Within r2SCAN meta-GGA, a P atom occupying a Te lattice site (PTe) (site 1 of 3) in Mg2CdTe3 [Cc] (1/18 substitution) is found to have a substitution energy E_sub of 2.15 eV.
Within r2SCAN meta-GGA, an In atom occupying a Ga lattice site (InGa) (4-fold site) in Sr2Zn4Ga3Ge [C222] (1/9 substitution) is found to have a substitution energy E_sub of 0.14 eV.
Within r²SCAN+rVV10, a Hf atom occupying a Sc lattice site (HfSc) in CaMgScIn [F-43m] (1/8 substitution) is found to have a substitution energy E_sub of 1.23 eV.
Ta substituting for Zr (site 1 of 2) in HfZr4C5 [C2/m] (1 in 12) was studied in MACE-MPA-0 (machine-learned potential), where its substitution energy E_sub equals 0.24 eV.
Within HSE06 hybrid DFT, a Pb atom occupying an In lattice site (PbIn) (site 3 of 3) in In3N2P [Cmc2_1] (1/12 substitution) is found to have a substitution energy E_sub of 1.80 eV.
An As atom occupying a N lattice site (AsN) (next to 1 P) in Zn2PN3 [Cmc2_1] (1/18 substitution) was studied in GGA-PBEsol, where its substitution energy E_sub equals 3.40 eV.
Within r2SCAN meta-GGA, a Sc atom occupying an In lattice site (ScIn) (site 2 of 4) in In4GaAl3N8 [Pm] (1/8 substitution) is found to have a substitution energy E_sub of -3.56 eV.
Within HSE06 hybrid DFT, Ga substituting for Si (next to 4 Hf and 4 Si) in HfSi2 [C2/c] (1 in 20) is found to have a substitution energy E_sub of -0.11 eV.
As substituting for Sn in Sc3RuCo2Sn3 [P-62m] (1 in 9) was studied in r2SCAN meta-GGA, where its substitution energy E_sub equals -0.92 eV.
A substitutional Cu impurity (CuSi) in hexagonal diamond Si (1/72 substitution) was studied in vdW-DF-C09 (remark: doubtful: it includes the strain energy of another functional's geometry), where its substitution energy E_sub equals 1.82 eV.
Be substituting for Se in β-InSe [P63/mmc] (1 in 16) was studied in HSE06+D3(BJ) (remark: doubtful: it includes the strain energy of another functional's geometry), where its substitution energy E_sub equals 4.80 eV.
Within r²SCAN+D3(BJ)-ATM, a Te atom occupying a P lattice site (TeP) in BaMg2P2 [I4/mmm] (1/18 substitution) (remark: doubtful) is found to have a substitution energy E_sub of 0.39 eV.
Within GGA-PBEsol, a Ga atom occupying an Al lattice site (GaAl) (5-fold site) in Ca2Pt4Al3Si [P-4m2] (1/12 substitution) is found to have a substitution energy E_sub of 0.25 eV.
Within GGA-PBEsol, Cd substituting for Pt (next to 3 Pt and 3 Te) in mitrofanovite Pt3Te4 [R-3m] (1 in 12) is found to have a substitution energy E_sub of 1.07 eV.
Nb substituting for Ta in Ti2TaSb [P42/mmc] (1 in 8) was studied in GGA-PBEsol, where its substitution energy E_sub equals -0.28 eV.
Within TPSS, a N atom occupying a B lattice site (NB) in AlB2-type TiB2 (1/16 substitution) (remark: doubtful: it includes the strain energy of another functional's geometry) is found to have a substitution energy E_sub of 3.02 eV.
An As atom occupying a Te lattice site (AsTe) (site 2 of 2) in Cd4STe3 [Amm2] (1/12 substitution) was studied in MACE-MPA-0+D3(BJ) (machine-learned potential), where its substitution energy E_sub equals 0.90 eV.
K substituting for Ce in CeNi2Al3 [P6/mmm] (1 in 6) was studied in GGA-PBEsol, where its substitution energy E_sub equals 3.56 eV.
Within SCAN, As substituting for Se (3-fold site) in BiSb5Se2Te7 [P3m1] (1 in 6) (remark: doubtful: it includes the strain energy of another functional's geometry) is found to have a substitution energy E_sub of 0.89 eV.
Within r²SCAN+SOC, Ta substituting for Zr in Sc2ZrAl6 [P6/mmm] (1 in 6) is found to have a substitution energy E_sub of 1.42 eV.
Within HSE06 hybrid DFT, a Ni atom occupying an Au lattice site (NiAu) (site 3 of 3) in Ca2Au4Zn3Ga [C222] (1/12 substitution) (remark: doubtful: it relaxed to a cell whose proportions differ from the given one's by over 8%) is found to have a substitution energy E_sub of 0.47 eV.
Within PET-OMat-S (machine-learned potential), an I atom occupying a Cl lattice site (ICl) (3-fold site) in CsBeCl3 [C2/m] (1/18 substitution) is found to have a substitution energy E_sub of 1.44 eV.
Within r2SCAN meta-GGA, a Sn atom occupying an As lattice site (SnAs) in Bi3AsS3 [P2_1/m] (1/4 substitution) is found to have a substitution energy E_sub of 1.46 eV.
A S atom occupying an O lattice site (SO) (site 1 of 3) in FeSeO3F [P2_1/c] (1/24 substitution) was studied in GGA-PBEsol (remark: not the ground state; doubtful: the cell isn't fully relaxed), where its substitution energy E_sub equals 2.47 eV.
A Hg atom occupying a Zn lattice site (HgZn) in Ca5ZnO6 [C2/m] (1/4 substitution) was studied in r2SCAN meta-GGA, where its substitution energy E_sub equals 1.93 eV.
A N atom occupying a C lattice site (NC) (next to 4 Si) in Ge3Si11C2 [P1] (1/4 substitution) was studied in r²SCAN+SOC (remark: doubtful: it includes the strain energy of another functional's geometry), where its substitution energy E_sub equals -0.96 eV.
A Ga atom occupying an Au lattice site (GaAu) (next to 5 Au, 1 Cu and 5 In) in Au6CuIn3 [R-3] (1/24 substitution) was studied in HSE06 hybrid DFT (remark: doubtful), where its substitution energy E_sub equals 0.07 eV.
Within GAM, an Al atom occupying a Tl lattice site (AlTl) in Sr2TlSbO6 [R-3] (1/4 substitution) is found to have a substitution energy E_sub of -3.90 eV.
Within AM05, a Ta atom occupying a Cd lattice site (TaCd) in CdAs2 [I4_122] (1/8 substitution) (remark: doubtful: it includes the strain energy of another functional's geometry) is found to have a substitution energy E_sub of 2.46 eV.
A Te atom occupying a Zn lattice site (TeZn) in LiNbO3-type ZnSnO3 [R3c] (1/8 substitution) was studied in HSE06 hybrid DFT (remark: doubtful: it includes the strain energy of another functional's geometry), where its substitution energy E_sub equals 6.67 eV.
A Ba atom occupying a Rb lattice site (BaRb) in Rb2K2CdP2 [R-3m] (1/8 substitution) was studied in GGA-PBEsol, where its substitution energy E_sub equals -0.36 eV.
Within r²SCAN+SOC, Cd substituting for Cu in B2 PdCu [Pm-3m] (1 in 16) is found to have a substitution energy E_sub of -0.65 eV.